DFT results

| crystal | space group | functional | formation energy [eV per atom] |
|---|---|---|---|
| Al3AuRu2 | #123 | WC | -0.63 |